crystal & space group & system & functional & remark & result \\
\hline
amorphous Al2O3 on monolayer WSe2 & - & O dangling bond (backed by one Al) (charge -1; 1.7 Å into the amorphous Al2O3 from the interface; nearest its centre are O at 0.0 Å, H at 1.0 Å and Al at 1.8 Å) in a stack & PBEsol on HSE06+D3(BJ) geometries & atoms' shifts narrowly missed their lab check; one small model of the interface; includes a wider rearrangement of the stack; a bond of the stack has broken; the defect has rebonded away from its first site & defect-induced O 1s core-level binding energy shift (initial-state approximation, single atom at 2.7 Å from the defect centre, highest-valued of 3 groups there) 1.06 eV; initial-state O 1s core-level shift (CLS) in binding energy due to the defect for a single atom at 2.9 Å from its centre (lower in value of 2 inequivalent sites there) -2.91 eV; defect-induced ΔEB(O 1s) (initial state, one atom 2.9 Å from the defect center, higher of 2 distinct values there) -0.01 eV; defect-induced O 1s core-level binding-energy shift without final-state effects, for an individual atom 3.2 Å from the defect centre -0.11 eV; initial-state Al 2p core-level shift (CLS) in binding energy due to the defect for a single atom at 3.3 Å from its centre (lower in value of 2 inequivalent sites there) -1.10 eV; defect-induced ΔEB(Al 2p) (initial state, one atom 3.3 Å from the defect center, higher of 2 distinct values there) -0.19 eV \\
Ge(111) with one H bonded to every outermost Ge atom & - & etch step I(g) → I (on the site's own Ge), with none of the surface's bonds parted (the first reaction of I• near the Ge-Ge back bond of (*Ge)3GeI), 1.25 nm² cell & HSE06-D3(BJ)//r²SCAN+rVV10 & this method missed its lab check on barriers; a barrierless path may exist; a lower path may exist; another bond may react more easily; its electronic state is in doubt; semilocal DFT tends to lower or remove radicals' barriers; the product is barely a minimum; the saddle may be that of another motion & transition-state energy relative to the final state, ETS − EFS 0.00 eV \\
α-Al2O3 & R-3c & Mg on Al's site next to N on O's site, charge +3, spin 1/2, about C1 symmetry, nucleus: Al with 6 O at 1.84 to 1.97 Å, 2.73 Å from the atom with the most spin & r²SCAN on HSE06 geometries & the isotropic part lacks core polarization & a_iso(²⁷Al) 19.0 MHz; axial part b of the aluminum-27 hyperfine interaction (A∥ = A_iso + 2b) 2.43 MHz \\
Co_5/SiO2(101) (α-cristobalite, 2.4 OSiMe3 nm⁻², 2.4 OH nm⁻²) & - & unreacted with the surface & r²SCAN+rVV10 & this method missed its lab check; may include a change of the surface itself; an atom lies within the surface; rests on an intact structure that is metastable against reacting with the surface; the flat form may be barely stable, or a saddle; the flat form isn't level & flat-lying to heaped or upright conversion energy -1.44 eV \\
amorphous In-Ga-O with In:Ga = 2:1 & - & O atom (bonded to 3 In at 2.06 to 2.20 Å), defect-free, quenched sample 4 & LAK on r²SCAN geometries & such values missed their lab check; a learned potential made the glass & nuclear quadrupole coupling constant C_Q of ¹⁷O 4.21 MHz \\
amorphous In-Zn-O with In:Zn = 1:3 & - & O atom (bonded to 1 In and 3 Zn; 3.44 Å from the defect) at an O vacancy (charge 0; the missing O was bonded to 1 In and 3 Zn; nearest metals Zn at 1.8 Å, Zn at 1.9 Å, In at 2.2 Å, Zn at 2.8 Å and Zn at 3.4 Å) & HSE06 on r²SCAN geometries & such values missed their lab check; a learned potential made the glass & nuclear quadrupole coupling constant C_Q of ¹⁷O 0.86 MHz \\
elementary step Ru(acac)2(CO)2* → Ru(CH3C(O)CHC(CH2)O)(acac)(CO)2* + H* on Ru(10-15) with 10.6 B nm⁻² preadsorbed & - & 1.69 nm² cell, acac: acetylacetonate & harmonic transition-state theory on rev-vdW-DF2 & this method missed its lab check on clean surfaces' barriers; the search may have missed a lower arrangement of the layer; may be too fast, as any rise to the separated fragments isn't counted & log10 γ at 300 °C, γ = reaction probability per gas-surface collision 0.0 \\
amorphous In-Ga-O with In:Ga = 1:2 & - & Ga atom (bonded to 5 O; 2.34 Å from the defect) at interstitial H (charge +1; as a hydroxyl; nearest metals Ga at 2.3 Å, Ga at 2.4 Å, In at 2.5 Å, Ga at 3.0 Å and In at 3.0 Å) & DFT (r2SCAN) & such values missed their lab check; a learned potential made the glass & gallium-71 quadrupolar coupling C_Q 15.4 MHz; asymmetry parameter of the nuclear quadrupole interaction 0.61 \\
hexagonal La2O3 & P-3m1 & Zn_i center & hybrid DFT (HSE06) & r2SCAN misplaces the host's 4f levels; a lower state may be missing; the host's gap may be too narrow; this method missed its lab check & transition level ε(0/−1) measured from the VBM 4.45 eV; transition level ε(0/−1) measured down from the CBM 0.78 eV; transition level ε(−1/−3) measured from the VBM 4.71 eV; transition level ε(−1/−3) measured down from the CBM 0.53 eV \\
substitutional Sn on the Ta site in amorphous Ta4N & - & mean over sites & DFT (r2SCAN) & not checked against measurements; a learned potential made the glass & substitution energy relative to bulk Sn and bulk Ta 1.35 eV \\
Cu substituting for Al at the coincidence interface of NiAl(110) with Si-terminated 3C-SiC(111) & - & one solute atom per 1.16 nm², matched at 10:14 surface cells, rotated by 10.9°, SiC strained by 1.4% and -0.6% & DFT (PBEsol) & the same calculation in r2SCAN missed its lab check; an idealized interface, with no sites tried inside the SiC; includes a transfer of charge that parted faces wouldn't have & change in Griffith work of interfacial separation per solute atom (Rice-Wang, negative if embrittling), solute on the SiC fracture surface 1.90 eV \\
N1 Ti1 & Fm-3m & ordered alloy with Zr substituting for 1 of 8 Ti atoms, neutral Ti7ZrN8 cell of symmetry Fm-3m, in tension along [100], other stresses relaxed & DFT (r2SCAN) & - & lateral strain ε_lat parallel to [010] at 15% axial extension -2.1 %; lateral strain ε_lat parallel to [010] at 17.5% axial extension -2.5 %; lateral strain ε_lat parallel to [010] at 20% axial extension -2.7 % \\
hydroxylated monoclinic HfO2(001), with 7.6 bridging OH per nm² & - & surface O atom (bonded to 2 Hf, and to Hf of the adsorbate; 0.1 Å below the adsorbate-free surface's top heavy atom; O-Hf 2.07 to 2.14 Å, O-adsorbate Hf 2.02 Å; one of 2 alike) beside the adsorbed product of the step O-H* + (O)2Hf(NEtMe)2* → (O)3Hf(NEtMe)* + HNEtMe (earlier: Hf(NEtMe)4 binds at O-H and loses NEtMe as HNEtMe, then the grafted group loses NEtMe as HNEtMe to another O-H), coverage 0.95 per nm² & r²SCAN on r²SCAN+rVV10 geometries & the product may have lower forms & Bader effective charge of oxygen in the ground state -1.28 e; Bader charge of O with the core hole (hole charge included) -0.78 e; max–min spread in initial-state O 1s chemical shifts among like atoms 0.18 eV \\
amorphous In-Ga-Zn-O (In:Ga:Zn = 1:3:6) & - & O atom (bonded to 2 In and 2 Zn at 1.99 to 2.16 Å), defect-free, quenched sample 8 & r²SCAN with semicore states & such values missed their lab check; a learned potential made the glass & nuclear quadrupole coupling constant C_Q of ¹⁷O -1.73 MHz \\
amorphous In-Ga-Zn oxide (In:Ga:Zn = 4:1:1) & - & Ga atom (bonded to 4 O at 1.82 to 1.96 Å), defect-free, quenched sample 7 & r²SCAN with semicore states & such values missed their lab check; a learned potential made the glass; the sign means little, as η is near 1 & gallium-71 quadrupolar coupling C_Q -21.7 MHz \\
gas-phase dissociation MoCl2(NCMe)2⁺ → MoCl(NCMe)2 + Cl⁺ & - & NCMe: acetonitrile & ωB97M-V//ωB97X-D3(BJ) & not checked against measurements; far from the other functionals & ΔE of dissociation at 0 K 10.03 eV \\
the gas-phase abstraction Ti(CH3CH(CH3)O)4 + OH → Ti(CH3CH(CH3)O)3(CH3C(CH3)O) + H2O & - & - & collision theory for hard spheres 5 Å across & not checked against measurements; no saddle was found, and the real rate may be far lower & upper-bound log₁₀[k∞(100 °C)/(cm³ molec⁻¹ s⁻¹)] -9.3; upper-bound log₁₀[k∞(200 °C)/(cm³ molec⁻¹ s⁻¹)] -9.2; upper-bound log₁₀[k∞(300 °C)/(cm³ molec⁻¹ s⁻¹)] -9.2; upper-bound log₁₀[k∞(400 °C)/(cm³ molec⁻¹ s⁻¹)] -9.1 \\
sphalerite-type GaN with Be and Zr occupying 25% and 25% of the cation sublattice, respectively & - & stress-free, one quasi-random Ga24Be12Zr12N48 cell & DFT (PBEsol) & not checked against measurements & unit-cell edge length a 4.492 Å \\
Ta(110) bearing 0.8 terrace Br per nm² & - & etch step *TaBr4 + *Br → TaBr5(g) (the Ta is an adatom, and takes Br from the terrace), 1.23 nm² cell & r²SCAN+rVV10 & not checked against measurements & net reaction energy after product desorption 7.48 eV \\
one palladium atom incorporated on the nickel sublattice of NiSi at 3.3 Å below the Ni/Si-terminated (010) face & - & axes b < a < c & RPBE on rescaled rev-vdW-DF2 geometries & the same calculation in rev-vdW-DF2 missed its lab check on pure metals & formation energy of substitutional Pd on the Ni site, referenced to solid Pd and ferromagnetic solid Ni 0.20 eV; E_seg (vs. equivalent site 5.0 Å deep, negative when this site is preferred) -0.01 eV \\
near-interface Si dangling bond backed by three O, SiO2 on Si0.5Ge0.5(001) strained to Si & - & 3.6 Å into the amorphous SiO2 from interface 2, total charge 0, reaction: Si-F + H2O → Si-OH + HF & r²SCAN+rVV10 & one path at one site in one model; the products have a lower arrangement; not checked against measurements & product-state energy referenced to the isolated neutral passivated defect and gaseous H2O 0.17 eV \\
Al2SbAs & P-4m2 & La on Al's site, an ordered alloy & DD-RSH-CAM & this charge state isn't settled & closest lanthanum–arsenic distance, charge state +1 2.83 Å; La displacement from the ideal lattice site, charge state +1 1.11 Å; closest lanthanum–arsenic distance, charge state 0 2.84 Å; La displacement from the ideal lattice site, charge state 0 0.93 Å \\
Ru_2 cluster on H-terminated 4H-SiC(0001) (one H per top-layer Si atom) & - & lowest form found, including any reaction with the surface & DFT (PBEsol) & the same calculation in r2SCAN+rVV10 missed its lab check; it reacts with the surface, and a lower structure may well be missing & cluster binding energy per atom vs. separated adatoms on the surface (positive = bound) 0.51 eV \\
the reaction NbBr5* → NbBr4* + Br* on Si-terminated NbSi2(10-12) precovered with 6.5 Br per nm² & - & 1.53 nm² cell & rev-vdW-DF2 & this method missed its lab check on clean surfaces' barriers; the surface itself rearranges; the barrier may be far too high, as the top wasn't joined to the reactant; no saddle, as the path falls straight to the products & peak energy of the proposed reaction pathway with respect to the adsorbed reactant 0.50 eV \\
Si0.5Ge0.5(100)(2×1) surface with one chlorine atom bonded to each end of every dimer & - & surface Si atom (bonded to Cl and Si, and to 2 O of the adsorbate; 1.6 Å below the adsorbate-free surface's top heavy atom) beside reacted RuO4 (split into O2Ru (on Ge and Si), O (on Ge and Si) and O (on Si)), coverage 0.82 per nm² & r²SCAN on r²SCAN+rVV10 geometries & one random arrangement of the alloy; other products may be lower & Bader effective charge of silicon in the ground state 2.08 e; Bader charge of Si with the core hole (hole charge included) 1.79 e \\
HfS2 (P-3m1) with N on 5.56% of the S sites (1.7×10²¹ cm⁻³) & - & bulk layered crystal, periodic array of neutral dopants, at the undoped r2SCAN+rVV10 lattice, no spin-orbit coupling & r²SCAN on r²SCAN+rVV10 geometries & not checked against measurements & VBM position above EF in the charged, jellium-compensated undoped cell with the same hole count 0.254 eV \\
tungsten interstitial in amorphous Ta3N5 & - & charge +3, Fermi level at mid-gap, mean over cells' lowest sites & DD-PBE0 on r²SCAN geometries & not checked against measurements; a learned potential made the glass; charge or spin leaves the guest in some cells; an electronic state is unsure; the glass settled further in some cells & incorporation energy relative to an isolated W atom -11.01 eV \\
W & Im-3m & La diffusion via vacancies, on W's site, paired with a vacancy of W & DFT (r2SCAN) & - & q_Bader(La) at the transition state 0.56 e; μ(La) at the transition state 0 μB; saddle-point relaxation volume 4.2 Å3; closest La-W contact in the saddle-point configuration 2.76 Å \\
Cu(110) (clean surface) & - & ordered monolayer of the phosphonic acid C10H6F17O3P (R-PO(OH)2 → RPO3H* + ½ H2, R = 1H,1H,2H,2H-perfluorodecyl), 2.79 molecules per nm², 1 per cell & r²SCAN+rVV10 on rev-vdW-DF2 geometries & not checked against measurements; a thicker slab binds a little more weakly & per-molecule reaction energy ΔEr (from the uncoated surface and gaseous reactant, ΔEr < 0 favorable) -3.06 eV \\
2H-WSe2 (space group P63/mmc) with Re replacing 3.12% of the W atoms (5.0×10²⁰ cm⁻³) & - & bulk layered crystal, periodic array of neutral dopants, at the undoped r2SCAN+rVV10 lattice, a competing form, site symmetry -6m2 & r²SCAN+rVV10 & not checked against measurements & ΔE relative to the preferred form with site symmetry mm2 0.06 eV; mean radius R1 of the first coordination shell of Re 2.515 Å; shift of Re away from its nominal lattice site 0.00 Å \\
amorphous In-Zn oxide (In:Zn = 1:5) & - & Zn atom (bonded to 4 O; 3.73 Å from the defect) at an O vacancy (charge +2; the missing O was bonded to 4 Zn; nearest metals Zn at 2.1 Å, Zn at 2.4 Å, Zn at 2.5 Å, Zn at 3.1 Å and Zn at 3.2 Å) & LAK on r²SCAN geometries & such values missed their lab check; a learned potential made the glass; includes a lasting rearrangement of the glass & ⁶⁷Zn NQCC (C_Q) 18.2 MHz \\
CaF2 & Fm-3m & Ti migration by the vacancy mechanism, path: the lowest for long-range travel, on Ca's site, paired with a vacancy of Ca, charge 0 & DFT (r2SCAN) & a rival form or path lies close; not checked against measurements & ΔVm (> 0 if the migration barrier rises under compression) 7.3 Å3; strain derivative of the migration barrier for biaxial strain in the (001) plane (tensile positive), minimum over orientations -104 meV/%; rate of change of the diffusion barrier with equibiaxial tensile strain in the (001) plane, highest value over orientations 16 meV/%; lower limit over orientations of the slope of hopping barrier versus tensile strain, uniaxial loading along [110] -78 meV/%; highest change in migration barrier per unit tensile strain over all orientations, uniaxial stress along [110] 87 meV/% \\